Calculated properties

Formula	Space group	Case	Theory	Remark	Result
Sb3AsO4F4	P1	-	r2SCAN+D3(BJ)	doubtful: it relaxed to a cell whose proportions differ from the given one's by over 8%	volume 17 Å³/atom
PtSi2	Cmce	on the lattice of NiSi2	HSE06 hybrid DFT	-	calculated band gap 0.0 eV